According to r²SCAN+D3(BJ), AuGaSe<sub>2</sub> (space group Ibam, orthorhombic) has an electron effective mass of 0.16 mₑ.

At the PBEsol level, Hf<sub>2</sub>CN<sub>4</sub> (space group P-3m1, trigonal) (+2% (0001) biaxial strain) shows an electron effective mass of 1.06 mₑ.